Computed values

We ran r2SCAN meta-GGA on LiFeAs (P4/nmm) and found that its rms displacement along one axis at 0 K (Li) is 0.098 Å, its rms displacement along one axis at 0 K (Fe) is 0.043 Å and its rms displacement along one axis at 0 K (As) is 0.041 Å.
When Ca$_{2}$Mg$_{2}$CuP$_{3}$ (P6$_{3}$/mmc, no. 194) is calculated with r2SCAN meta-GGA, the rms displacement along one axis at 0 K (Ca) is 0.051 Å, the rms displacement along one axis at 0 K (Mg) is 0.055 Å, the rms displacement along one axis at 0 K (Cu) is 0.047 Å and the rms displacement along one axis at 0 K (P) is 0.050 Å.
We ran r2SCAN meta-GGA on ScAsO3 (C2/c) and found that its rms displacement along one axis at 0 K (Sc) is 0.043 Å, its rms displacement along one axis at 0 K (As) is 0.039 Å and its rms displacement along one axis at 0 K (O) is 0.057 Å.
When C$_{8}$H$_{14}$O$_{12}$Sr$_{2}$ (P2$_{1}$/c, no. 14) is calculated with r2SCAN+rVV10, the rms displacement along one axis at 0 K (Sr) is 0.043 Å, the rms displacement along one axis at 0 K (H) is 0.139 Å, the rms displacement along one axis at 0 K (C) is 0.057 Å and the rms displacement along one axis at 0 K (O) is 0.072 Å.
We ran r2SCAN meta-GGA on Cu$_{2}$MgSiS$_{4}$ (Pmn2$_{1}$, no. 31) and found that its rms displacement along one axis at 0 K (Cu) is 0.053 Å, its rms displacement along one axis at 0 K (Mg) is 0.061 Å, its rms displacement along one axis at 0 K (Si) is 0.048 Å and its rms displacement along one axis at 0 K (S) is 0.050 Å.
We ran r2SCAN+U on rutile manganese(II) fluoride and found that its rms displacement along one axis at 0 K (Mn) is 0.046 Å and its rms displacement along one axis at 0 K (F) is 0.068 Å.
When CuSeO$_{3}$·2H$_{2}$O (P2$_{1}$2$_{1}$2$_{1}$, no. 19) is calculated with r2SCAN meta-GGA, the rms displacement along one axis at 0 K (Cu) is 0.045 Å, the rms displacement along one axis at 0 K (H) is 0.136 Å, the rms displacement along one axis at 0 K (Se) is 0.040 Å and the rms displacement along one axis at 0 K (O) is 0.067 Å.
We ran r2SCAN meta-GGA on SrMgGe$_{2}$O$_{6}$ (C2/c, no. 15) and found that its rms displacement along one axis at 0 K (Sr) is 0.040 Å, its rms displacement along one axis at 0 K (Mg) is 0.050 Å, its rms displacement along one axis at 0 K (Ge) is 0.035 Å and its rms displacement along one axis at 0 K (O) is 0.056 Å.
We ran r2SCAN+rVV10 on LiAgGa$_{2}$Te$_{4}$ (I$\bar{4}$, no. 82) and found that its rms displacement along one axis at 0 K (Li) is 0.095 Å, its rms displacement along one axis at 0 K (Ag) is 0.053 Å, its rms displacement along one axis at 0 K (Ga) is 0.047 Å and its rms displacement along one axis at 0 K (Te) is 0.043 Å.
We ran r2SCAN meta-GGA on wadeite-type Rb$_{2}$SnSi$_{3}$O$_{9}$ and found that its rms displacement along one axis at 0 K (Rb) is 0.050 Å, its rms displacement along one axis at 0 K (Sn) is 0.031 Å, its rms displacement along one axis at 0 K (Si) is 0.041 Å and its rms displacement along one axis at 0 K (O) is 0.060 Å.
When Mg$_{2}$SiO$_{4}$ (magnesium orthosilicate) (Cmc2$_{1}$, no. 36) is calculated with r2SCAN meta-GGA, the rms displacement along one axis at 0 K (Mg) is 0.050 Å, the rms displacement along one axis at 0 K (Si) is 0.040 Å and the rms displacement along one axis at 0 K (O) is 0.049 Å.
We ran r2SCAN meta-GGA on BaSrNF (R3m, no. 160) and found that its rms displacement along one axis at 0 K (Ba) is 0.038 Å, its rms displacement along one axis at 0 K (Sr) is 0.042 Å, its rms displacement along one axis at 0 K (N) is 0.066 Å and its rms displacement along one axis at 0 K (F) is 0.077 Å.
We ran r2SCAN+rVV10 on RbAu3S2 (P-3m1) and found that its rms displacement along one axis at 0 K (Rb) is 0.062 Å, its rms displacement along one axis at 0 K (Au) is 0.044 Å and its rms displacement along one axis at 0 K (S) is 0.056 Å.
When Mo2SeS3 (P3m1) is calculated with r2SCAN+rVV10, the rms displacement along one axis at 0 K (Mo) is 0.031 Å, the rms displacement along one axis at 0 K (Se) is 0.037 Å and the rms displacement along one axis at 0 K (S) is 0.045 Å.
When YMgInS$_{4}$ (Imma, no. 74) is calculated with r2SCAN meta-GGA, the rms displacement along one axis at 0 K (Y) is 0.042 Å, the rms displacement along one axis at 0 K (Mg) is 0.063 Å, the rms displacement along one axis at 0 K (In) is 0.040 Å and the rms displacement along one axis at 0 K (S) is 0.053 Å.
When MnZr(AsO$_{4}$)$_{2}$ (I$\bar{4}$m2, no. 119) is calculated with r2SCAN+U, the rms displacement along one axis at 0 K (Mn) is 0.043 Å, the rms displacement along one axis at 0 K (Zr) is 0.032 Å, the rms displacement along one axis at 0 K (As) is 0.033 Å and the rms displacement along one axis at 0 K (O) is 0.059 Å.
When Li2Nb2SeS3 (P3m1) is calculated with r2SCAN meta-GGA, the rms displacement along one axis at 0 K (Li) is 0.095 Å, the rms displacement along one axis at 0 K (Nb) is 0.033 Å, the rms displacement along one axis at 0 K (Se) is 0.037 Å and the rms displacement along one axis at 0 K (S) is 0.045 Å.
We ran r2SCAN meta-GGA on dissakisite-(La) (CaLaMgAl$_{2}$Si$_{3}$O$_{12}$(OH)) and found that its rms displacement along one axis at 0 K (Ca) is 0.050 Å, its rms displacement along one axis at 0 K (La) is 0.034 Å, its rms displacement along one axis at 0 K (Mg) is 0.050 Å, its rms displacement along one axis at 0 K (Al) is 0.043 Å, its rms displacement along one axis at 0 K (H) is 0.120 Å and its rms displacement along one axis at 0 K (Si) is 0.039 Å.
We ran r2SCAN meta-GGA on CaAsP$_{2}$ (P$\bar{1}$, no. 2) and found that its rms displacement along one axis at 0 K (Ca) is 0.055 Å, its rms displacement along one axis at 0 K (As) is 0.043 Å and its rms displacement along one axis at 0 K (P) is 0.051 Å.
When ZnMnP$_{2}$O$_{7}$ (P2$_{1}$/c, no. 14) is calculated with r2SCAN+U, the rms displacement along one axis at 0 K (Zn) is 0.043 Å, the rms displacement along one axis at 0 K (Mn) is 0.044 Å, the rms displacement along one axis at 0 K (P) is 0.039 Å and the rms displacement along one axis at 0 K (O) is 0.058 Å.
We ran r2SCAN meta-GGA on orthorhombic NiGe (Pnma) and found that its rms displacement along one axis at 0 K (Ni) is 0.041 Å and its rms displacement along one axis at 0 K (Ge) is 0.039 Å.
We ran r2SCAN meta-GGA on SrIn$_{2}$ (P6$_{3}$/mmc, no. 194) and found that its rms displacement along one axis at 0 K (Sr) is 0.045 Å and its rms displacement along one axis at 0 K (In) is 0.042 Å.
We ran r2SCAN+rVV10 on Ba5OS4 (I4) and found that its rms displacement along one axis at 0 K (Ba) is 0.041 Å, its rms displacement along one axis at 0 K (O) is 0.080 Å and its rms displacement along one axis at 0 K (S) is 0.057 Å.
When BaLa$_{2}$Ta$_{2}$N$_{6}$ (I4/mmm, no. 139) is calculated with r2SCAN meta-GGA, the rms displacement along one axis at 0 K (Ba) is 0.035 Å, the rms displacement along one axis at 0 K (La) is 0.033 Å, the rms displacement along one axis at 0 K (Ta) is 0.027 Å and the rms displacement along one axis at 0 K (N) is 0.064 Å.
When MnPtGeO$_{6}$ (P$\bar{3}$1c, no. 163) is calculated with r2SCAN+U, the rms displacement along one axis at 0 K (Mn) is 0.034 Å, the rms displacement along one axis at 0 K (Pt) is 0.024 Å, the rms displacement along one axis at 0 K (Ge) is 0.032 Å and the rms displacement along one axis at 0 K (O) is 0.050 Å.
We ran r2SCAN+U on LiCrMo$_{2}$O$_{8}$ (P$\bar{1}$, no. 2) and found that its rms displacement along one axis at 0 K (Li) is 0.096 Å, its rms displacement along one axis at 0 K (Cr) is 0.037 Å, its rms displacement along one axis at 0 K (Mo) is 0.036 Å and its rms displacement along one axis at 0 K (O) is 0.063 Å.
We ran r2SCAN meta-GGA on TiGeSi (Cmcm) and found that its rms displacement along one axis at 0 K (Ti) is 0.039 Å, its rms displacement along one axis at 0 K (Ge) is 0.039 Å and its rms displacement along one axis at 0 K (Si) is 0.048 Å.
We ran r2SCAN meta-GGA on pyrostilpnite (silver thioantimonite) and found that its rms displacement along one axis at 0 K (Ag) is 0.056 Å, its rms displacement along one axis at 0 K (Sb) is 0.044 Å and its rms displacement along one axis at 0 K (S) is 0.057 Å.
When LaY$_{3}$Se$_{6}$ (P2$_{1}$/m, no. 11) is calculated with r2SCAN+rVV10, the rms displacement along one axis at 0 K (La) is 0.036 Å, the rms displacement along one axis at 0 K (Y) is 0.041 Å and the rms displacement along one axis at 0 K (Se) is 0.042 Å.
When K3TaS4 (Pnma) is calculated with r2SCAN+rVV10, the rms displacement along one axis at 0 K (K) is 0.069 Å, the rms displacement along one axis at 0 K (Ta) is 0.037 Å and the rms displacement along one axis at 0 K (S) is 0.064 Å.
We ran r2SCAN+rVV10 on CsGa$_{3}$S$_{5}$ (P2$_{1}$/c, no. 14) and found that its rms displacement along one axis at 0 K (Cs) is 0.051 Å, its rms displacement along one axis at 0 K (Ga) is 0.045 Å and its rms displacement along one axis at 0 K (S) is 0.056 Å.
When Sr3In2As4 (Pnnm) is calculated with r2SCAN+rVV10, the rms displacement along one axis at 0 K (Sr) is 0.045 Å, the rms displacement along one axis at 0 K (In) is 0.040 Å and the rms displacement along one axis at 0 K (As) is 0.043 Å.